Computed values

Q: What does DFT-LDA give for a 2D form of NiTe (R3m) (1L)?
A: The work function is 4.79 eV.

Task: estimate the hybrid DFT (HSE06) result for In at the Ga position (In_Ga) (4-fold site) in BaAu2Ga2 (P4/nmm) (1 of 16 replaced).
Answer: substitution energy -0.01 eV

Task: estimate the SevenNet-0 (machine-learned potential) result for AgBi2F8 (C2/m) (remark: without LO-TO splitting).
Answer: highest zone-center phonon frequency 326 cm-1

When WTe2 (1T') is measured, the band gap is 0.06 eV (monolayer, film, epitaxial, approximate, spin-orbit gap, STS and ARPES).
Q: What does rVV10 give for monoclinic 1T'-WTe2?
A: The calculated band gap is 0.00 eV.